Simulation summary

compound; symmetry; case; functional; density of states within about 0.2 eV of the Fermi energy [states/eV per atom]; spin polarization near EF [%]; largest local spin magnetic moment μ_spin [μB]
Rh₂Co₄Pt(112̄0) slab; R3m; t_film = 5.2 Å; PBEsol; 1.267; -37.79; 1.999